Formula & Space group & Method & Calculated band gap [eV] & experiment \\
\hline
Sr2ZnGe2OSe6 & P-421m & r2SCAN & 1.9 & - \\
Co$_{20}$Ga$_3$B$_6$ & Fm-3m & r2SCAN & 0.0 & - \\
CuAlTe2 & Pmc21 & HSE06 & 1.7 & CuAlTe2 (I-42d): band gap = 2.06 eV (approximate) \\
Ca$_2$(PF$_6$)$_2$ClF & P-1 & r2SCAN & 6.5 & - \\
Ac$_2$CoRu$_3$B$_4$ & C2 & r2SCAN & 0.0 & - \\
B1 zinc monoxide & - & HSE06 & 2.7 & ZnO (hexagonal, P63mc): band gap = 3.3 eV \\
NaAlTe$_2$ & I4/mcm & r2SCAN+rVV10 & 1.7 & - \\
cesium strontium trifluoride & Pm-3m & HSE06 & 8.4 & - \\